DFT results

## AgInTe2 (space group Pna2_1)
r2SCAN+rVV10 and r2SCAN results
ν of the strongest IR band: 167 cm^-1
integrated molar absorption coefficient of the strongest IR band: 82.6 km/mol
total integrated IR intensity: 401 km/mol
frequency of the highest polar LO mode: 182 cm^-1

## MgNiO3 (space group R-3), T/K = 300
r2SCAN+U results
a-axis lattice thermal conductivity of a single 100 nm grain: 16 W/m-K
b-axis lattice thermal conductivity of a single 100 nm grain: 16 W/m-K
lattice thermal conductivity along the c axis within a single 100 nm grain: 10 W/m-K

## AgMg2InS4 (space group I-42m)
DFT-r2SCAN results
one-dimensional rms displacement of Ag atoms at 0 K: 0.054 Å
one-dimensional rms displacement of Mg atoms at 0 K: 0.061 Å
one-dimensional rms displacement of In atoms at 0 K: 0.042 Å
one-dimensional rms displacement of S atoms at 0 K: 0.054 Å

## LaO6RhSb (space group P312)
PBEsol+U results
highest thickness-shear piezoelectric coupling K²: 1.6 %
largest effective e_31 of a substrate-clamped film: 0.55 C/m2
energy harvesting figure of merit in the optimum orientation: 1.9 GPa

## o-O5P2
DFT-r2SCAN results
C44: 8.3 GPa
C55: 40.0 GPa
C66: 39.1 GPa

## Nb2NiSe2S4 (space group C2/m)
r2SCAN+rVV10 results
one-dimensional rms displacement of Ni atoms at 298 K: 0.097 Å
one-dimensional rms displacement of Nb atoms at 298 K: 0.083 Å
one-dimensional rms displacement of Se atoms at 298 K: 0.091 Å
one-dimensional rms displacement of S atoms at 298 K: 0.094 Å

## BaPd5 (space group P6/mmm)
DFT-r2SCAN results
thermal pressure slope ∂P_th/∂T along a at 300 K: 3.9 MPa/K
compressive thermal stress along b per unit temperature rise in a fixed cell at 300 K: 3.9 MPa/K
temperature derivative of thermal pressure in the c direction at 300 K: 4.6 MPa/K

## BaSiSr (space group Pnma)
DFT-r2SCAN results
one-dimensional rms displacement of Ba atoms at 0 K: 0.045 Å
one-dimensional rms displacement of Sr atoms at 0 K: 0.052 Å
one-dimensional rms displacement of Si atoms at 0 K: 0.062 Å

## 4H-Ge (space group P6_3/mmc)
r2SCAN+SOC results
remark: The undoped crystal's own electrons and holes change the coefficient by 10 μV/K or more up to 10¹⁸ per cm³ at 300 K, up to 10¹⁹ at 600 K and up to 10²⁰ at 900 K, and the second set's often at heavier doping and lower temperature too. Those values, of which some even have their sign reversed, hang on the gap, and on giving electrons and holes the same relaxation time. r2SCAN usually makes a gap too narrow. HSE06 gives these bands a gap of 0.53 eV
300 K intrinsic carrier concentration: 9.3e+16 cm⁻³
600 K intrinsic carrier concentration: 1.9e+18 cm⁻³
900 K intrinsic carrier concentration: 8.7e+18 cm⁻³

## Cu2La (space group P6/mmm)
DFT-r2SCAN results
average on-site force constant of La: 67 N/m
average on-site force constant of Cu: 67 N/m

## wurtzite-stannite Cu2S4SnZn
DFT-r2SCAN results
RMS displacement per Cartesian direction of Sn atoms at 0 K: 3.8 pm
RMS displacement per Cartesian direction of Sn atoms at 300 K: 9.1 pm

## F4Mn3O2 (space group P4_2/mnm), T/K = 600
r2SCAN+U results
cubic anharmonic force as a percentage of the harmonic force at classical thermal displacements: 25
percentage of the inverse lifetime of heat-carrying phonons due to four-phonon collisions: 14
tunnelling contribution as a percentage of thermal conductivity: 19

## C2CoDy (space group Amm2)
DFT-r2SCAN results
λ: 0.25
percentage of the electron-phonon coupling constant λ from the three lowest branches: 21 %
superconducting T_c without 4f moments: 0.00 K
T_c (anisotropic gap, no 4f moments): 0.00 K
phonon-enhanced Sommerfeld coefficient: 3.7 mJ/(K² mol of formula units)
total density of states at E_F (spin up + spin down): 0.32 per eV per atom

## BaCo3O14P4 (space group P2_1/c), T/K = 600
r2SCAN+U results
cubic anharmonic force as a percentage of the harmonic force at classical thermal displacements: 19
percentage of the inverse lifetime of heat-carrying phonons due to four-phonon collisions: 13
tunnelling contribution as a percentage of thermal conductivity: 38

## FeB-type HfSi (space group Pnma)
DFT-r2SCAN results
formation energy per atom: -0.86 eV atom⁻¹
measured: formation enthalpy = -142 kJ/mol (298 K)

## La2SSe2 (space group Cmc2_1)
r2SCAN+rVV10 and r2SCAN results
electron Fröhlich coupling constant: 1.32
electron-polaron binding energy E_b: 35 meV
conduction-band polaron mass: 0.59 m0
dimensionless Fröhlich hole–phonon coupling constant: 1.81
polaron binding energy for holes: 48 meV
hole polaron effective mass: 1.1 m0